According to HSE06 on r2SCAN geometries, an In atom (with a share of the trapped electrons; neighbours O at 2.10, 2.15, 2.20 and 2.30 Å; nearest metal In at 2.84 Å; 2.21 Å from the defect) at an O vacancy holding one H (charge -1; as H on metal; the missing O was bonded to 1 In, 1 Ga and 1 Zn; nearest metals Zn at 1.9 Å, Ga at 1.9 Å, In at 2.2 Å, Ga at 3.2 Å and In at 3.7 Å) in amorphous In-Ga-Zn-O (In:Ga:Zn = 3:2:1) (remark: such values missed their lab check, which had only other elements; a learned potential made the glass; metals trap two of the electrons, and in HSE06 such forms are almost never as stable as charge +1) has a C_Q (e²qQ/h) of ¹¹⁵In of -322 MHz and an EFG tensor asymmetry of 0.87.
At the r2SCAN level, Ni_Al substitutional defect at the coincidence-site interface of RuAl(110) and cubic (3C) SiC(111) with Si termination (substitutional on Al (1.4 Å from the interface plane, one solute per 1.64 nm²), 13:20 commensurate cells, misorientation 16.1°, SiC strains 0.8% and -1.3%) (remark: not checked against measurements; an idealized interface, with no sites tried inside the SiC) shows a segregation energy relative to a substitutional site in bulk RuAl (negative = favorable segregation) of -0.81 eV.